First-principles data

At the r²SCAN+U level, rhombohedral BaNi<sub>3</sub>V<sub>2</sub>O<sub>10</sub>H<sub>2</sub> [R-3m] shows a highest phonon frequency ω<sub>max</sub> of 3334 cm^-1, a zone-center wavenumber ν<sub>LO</sub> of the highest longitudinal mode of 3334 cm^-1, a phonon band center of 517 cm^-1, a θ<sub>D</sub> (from mean phonon frequency) of 991 K, a largest phonon DOS gap of 2248 cm^-1 and a vibrational energy at 0 K of 96.1 meV atom⁻¹.